DFT results

monoclinic ordered Ta₀.₄Nb₀.₆C in C2/m, No. 12, in the Ta₂Nb₃N₅ lattice | LDA | density of states within about 0.2 eV of the Fermi energy: 0.328 states/eV per atom